DFT results

| Formula | Space group | Case | Method | Result |
|---|---|---|---|---|
| CoCu3Sn6 | P21/c, No. 14 | (001) slab, 4.6 Å film | DFT-r2SCAN | theoretical band-gap energy 0.0 eV |
| Ti3WGe4Si4 | P2, No. 3 | point defect Nb_Ti (next to 6 Ge, 4 Si, 2 Ti and 2 W), 1 in 6 | DFT-PBEsol | energy of substitution 0.4 eV |
| ordered Ga0.25Al0.75P0.25Sb0.75 | R3m, No. 160 | point defect V_Ga^{0}, 32-atom cell | DFT-r2SCAN | mean outward relaxation of the nearest neighbours around the defect -0.034 angstrom; largest host-atom relaxation distance 0.448 angstrom |
| W2Si | Fddd | (010) surface, 6.3 Å film | HISS | theoretical band-gap energy 0.0 eV |